Computed values

Task: estimate the r2SCAN meta-GGA result for Nb3 Si1 (space group I-4).
Answer: resistivity–mean free path product along the worst axis 46.9 ×10⁻¹⁶ Ω m²

Q: What does r2SCAN meta-GGA give for Ag1 Pt2 Y1 (space group I4/mmm)?
A: The resistivity–mean free path product along the worst axis is 16.9 ×10⁻¹⁶ Ω m².

Q: What does r2SCAN meta-GGA give for Ag1 Sr2 (space group I4/mcm)?
A: The resistivity–mean free path product along the worst axis is 19.6 ×10⁻¹⁶ Ω m².

Task: estimate the r2SCAN meta-GGA result for Ca3 Pt2 Sr2 (space group C2/m).
Answer: resistivity–mean free path product along the worst axis 49.9 ×10⁻¹⁶ Ω m²

Task: estimate the r2SCAN meta-GGA result for Ga5 Lu3 Ni1 (space group P-62m).
Answer: resistivity–mean free path product along the worst axis 30.0 ×10⁻¹⁶ Ω m²

Task: estimate the r2SCAN meta-GGA result for Ir1 Rh1 Ru1 W1 (space group Pmmm).
Answer: resistivity–mean free path product along the worst axis 11.6 ×10⁻¹⁶ Ω m²

Q: What does r2SCAN meta-GGA give for Mo1 Rh6 Ta1 (space group P4/mmm)?
A: The resistivity–mean free path product along the worst axis is 10.4 ×10⁻¹⁶ Ω m².

Task: estimate the r2SCAN meta-GGA result for Cd1 Er1 Ga1 (space group P-62m).
Answer: resistivity–mean free path product along the worst axis 137 ×10⁻¹⁶ Ω m²

Q: What does r2SCAN meta-GGA give for C1 Ga1 Nb1 V1 (space group P63mc)?
A: The resistivity–mean free path product along the worst axis is 23.8 ×10⁻¹⁶ Ω m².

Q: What does r2SCAN meta-GGA give for Ba1 Cu2 Ga3 (space group P6/mmm)?
A: The resistivity–mean free path product along the worst axis is 13.7 ×10⁻¹⁶ Ω m².

Q: What does r2SCAN meta-GGA give for Mg4 Zn3 (space group P63/m)?
A: The resistivity–mean free path product along the worst axis is 14.1 ×10⁻¹⁶ Ω m².

Q: What does r2SCAN meta-GGA give for Ga3 Y1 (space group R-3m)?
A: The resistivity–mean free path product along the worst axis is 25.6 ×10⁻¹⁶ Ω m².